Computed values

When HgLi₂GeS₂Te₂ in Fmm2 is calculated with PBEsol, the K0 is 32 GPa.
When Al₃Ni₂Mo in P4/mmm is calculated with PBEsol, the K0 is 179 GPa.
We ran PBEsol on LuAl3O6 in R3 and found that its K0 is 200 GPa.
We ran HSE06 on Cu₄NiAl in P4/mmm (remark: doubtful: the cell is unstable against strain in DFT) and found that its K0 is 136 GPa.
When In3Cr2NiO6 in C2/m is calculated with PBEsol (remark: not the ground state), the K0 is 148 GPa.
When Sc₂Cl₂IBr₃ in P1 is calculated with rVV10, the K0 is 15 GPa.
We ran PBEsol on Ga₂ZnAu₂ in P3̄m1 and found that its K0 is 100 GPa.
When Ta2Ru6Al3Zn in I4mm is calculated with PBEsol, the K0 is 235 GPa.
When Ba2Ir2RhAuB4 in C222 is calculated with HSE06, the K0 is 101 GPa.
We ran MACE-MPA-0 (machine-learned potential) on Bi₂Au₂K₃Cs in Pm (remark: doubtful: it relaxed to a cell whose proportions differ from the given one's by over 8%) and found that its K0 is 16 GPa.
We ran HSE06 on Cr₂SrC₂ in I4/mmm and found that its K0 is 92 GPa.
When delafossite InAgO₂ is calculated with PBEsol (remark: doubtful: it relaxed to a cell whose proportions differ from the given one's by over 8%), the K0 is 124 GPa.
When Ti5ZnAl4 in P4/mmm is calculated with PET-MAD-S 1.6 (machine-learned potential), the K0 is 112 GPa.
We ran PET-OMat-S (machine-learned potential) on Ti₆CN₅ in P3̄m1 and found that its K0 is 268 GPa.
When GaPdRuHf in I4̄m2 is calculated with PET-OMat-S (machine-learned potential), the K0 is 175 GPa.
We ran PET-OMAD-S (machine-learned potential) on Al₂AgAuTi₂ in P6̄m2 and found that its K0 is 125 GPa.